compound & space group & case & functional & remark & work function Φ [eV] \\
\hline
TcCs$_2$Br$_6$ (110) & Fm$\bar{3}$m, no. 225 & 14.8 Å film & r2SCAN+SOC & - & 5.54 \\
LaIrRhAs2 & P4/nmm & (100) surface, 6.5 Å film & r2SCAN+D3(BJ)-ATM+SOC & - & 3.91 \\
B2 RuTi (110) & Pm$\bar{3}$m, no. 221 & 8.6 Å film & PBEsol & - & 4.66 \\
AlZn$_2$MgCa (100) & I$\bar{4}$m2, no. 119 & 6.3 Å film & HSE06 & - & 3.32 \\
Al$_5$Ni$_2$ (001) & C2/c, no. 15 & 6.6 Å film & PBEsol & - & 4.45 \\
AgMo$_3$ (010) & Cmmm, no. 65 & 8.7 Å film & r2SCAN+rVV10 & - & 4.60 \\
InIr$_4$Y$_5$ (110) & P4/mmm, no. 123 & 4.7 Å film & PBEsol & - & 3.33 \\
ZnAgTi$_4$ & - & thin film exposing the (110) face, about 8 Å thick, with Li for the outermost Ag & HSEsol & doubtful: the cells may be in different spin or electronic states, so their differences needn't come from the stated change & 3.92 \\
ScAlGe & P4/nmm & (100) surface, 11.6 Å film & r2SCAN+SOC & - & 3.85 \\
Zr$_6$CO$_2$ & - & thin film exposing the (10$\bar{1}$0) face, about 15 Å thick (on the ordered crystal's own axes), with N for the outermost O & PBEsol & - & 3.17 \\
Y4Ru2Ag & R-3m & (10-11) surface, 8.2 Å film & r2SCAN+SOC & - & 2.45 \\
ZnAgSrSi$_2$ (100) & I$\bar{4}$m2, no. 119 & 8.5 Å film & HSE03 & doubtful & 3.59 \\
Al$_3$AgY$_4$ (110) & P4/mmm, no. 123 & 5.0 Å film & r2SCAN & - & 3.09 \\
Ti3ZnAl2 & P4/mmm & (101) surface, 10.8 Å film & vdW-DF-cx & - & 4.01 \\
PtY$_3$Mg$_3$Si$_2$ (10$\bar{1}$0) & P$\bar{6}$2m, no. 189 & 6.2 Å film & HISS+SOC & - & 2.98 \\
SnZrS$_2$Se$_2$ & - & aluminum-for-tin substitution (Al$_{\mathrm{Sn}}$) in a sheet, under -0.5% of biaxial strain in its plane, 25% Al & PBEsol & doubtful & 6.29 \\
TiWSiC$_3$ (11$\bar{2}$0) & P3m1, no. 156 & 9.5 Å film & HSE06 & - & 4.05 \\
Au5Cu4Ge & P4/mmm & (110) surface, 8.8 Å film & BEEF-vdW & - & 5.07 \\
Sr2Sb & I4/mmm & (100) surface, 7.4 Å film & r2SCAN & - & 2.63 \\
Cr5Mn & C2/m & (110) surface, 10.6 Å film & HSE06 & - & 3.89 \\
Cu$_3$Ir$_2$ (10$\bar{1}$1) & R$\bar{3}$m, no. 166 & 6.9 Å film & HISS & - & 4.87 \\
NbLaPO (100) & P4/nmm, no. 129 & 6.0 Å film & HSE06 & - & 3.24 \\
SnVTiS$_6$ & R3, no. 146 & two-dimensional (2D) nanosheet, 2 layers & vdW-DF3-opt1 & doubtful: the cells may differ in a second way, such as a distortion that only some of them made, so their differences needn't come from the stated change & 5.99 \\
AlAgRuTi (100) & I$\bar{4}$m2, no. 119 & 3.7 Å film & r2SCAN+rVV10 & doubtful & 3.77 \\